Compound & Space group & Method & Real part of the dielectric constant at a wavelength of 633 nm & Im(ε) at 633 nm \\
\hline
Ti3In & I4/mmm & DFT-r2SCAN & -0.78 & 25 \\